Simulation summary

Crystal  Case  Theory  Remark  Result
NH3 on the Ru(0001) surface covered by one monolayer of H occupying fcc threefold hollows  coverage 0.99 per nm², intact  r²SCAN+rVV10  -  net QTAIM charge of the adsorbate 0.14 e; work function change upon adsorption -0.93 eV
tBuCOOH adsorbed on amorphous SiO2 with 4.1 Si-CH3 per nm²  coverage 0.69 per nm², intact  r²SCAN+rVV10  one small patch, and a learned potential made the glass; at best metastable, as a reacted form is lower in r2SCAN+rVV10  net QTAIM charge of the adsorbate -0.02 e; adsorbate-induced shift of the vacuum level 0.01 eV
COOH on the (321) surface of molybdenum  -  rev-vdW-DF2  -  net atoms-in-molecules (AIM) charge of the adsorbate -0.84 e; ΔWF on adsorption, 1.11 nm² per adsorbate 0.15 eV; highest harmonic vibrational frequency of the adsorbate 3539 cm⁻¹
cyclo[C(CHCH2)CHCHCHCH] surface species on rhodium (111)  -  rev-vdW-DF2  -  net atoms-in-molecules (AIM) charge of the adsorbate -0.20 e; ΔWF on adsorption, 1.01 nm² per adsorbate -1.10 eV; highest harmonic vibrational frequency of the adsorbate 3099 cm⁻¹
adsorbed F atom on CO-precovered Ir(211), CO precoverage 7.3 × 10¹⁴ cm⁻²  1.09 nm² cell  rev-vdW-DF2  the layer rearranges into a lower form than its reference  net atoms-in-molecules (AIM) charge of the adsorbate -0.57 e; adsorption-induced work function change 0.15 eV; highest harmonic vibrational frequency of the adsorbate 502 cm⁻¹
HexSH adsorbed on Si(100)-(2×1), with one Cl on each dimer atom  coverage 0.85 per nm², intact  r²SCAN+rVV10  -  net QTAIM charge of the adsorbate 0.00 e; adsorbate-induced shift of the vacuum level -0.21 eV